Q: What does r²SCAN give for Sr2Y2CuAgO8 (Amm2)?
A: The volume is 13 Å³ per atom.

Task: estimate the PBEsol result for BaPtPb (P213).
Answer: volume 31 Å³ per atom

Q: What does HSE06 give for Hf2VW3 (P4/mmm)?
A: The volume is 17 Å³ per atom.

Task: estimate the PBEsol result for V3Cr3Ge2 (Pmm2).
Answer: volume 12 Å³ per atom

Task: estimate the SevenNet-0 (machine-learned potential) result for LaLuAl2O6 (P4/mmm).
Answer: volume 10 Å³ per atom

Task: estimate the PET-OMat-S (machine-learned potential) result for ordered Mg0.25Zn0.75S0.25Se0.75 (P3m1).
Answer: volume 24 Å³ per atom

Task: estimate the PBEsol result for CaInCuS3 (Cmcm).
Answer: volume 19 Å³ per atom

Q: What does r²SCAN give for Cu4Ag2PdIn3Sn2 (Pm) (ε_[001] = +3%, uniaxial)?
A: The volume is 20 Å³ per atom.